DFT results

Task: estimate the GGA-PBEsol result for monoclinic ordered BaI1.25Cl0.75 (Pm) (remark: doubtful: it includes the strain energy of another functional's geometry).
Answer: enthalpy of mixing ΔH_mix from the Pnma end members BaCl2 and BaI2 -2.275 meV per atom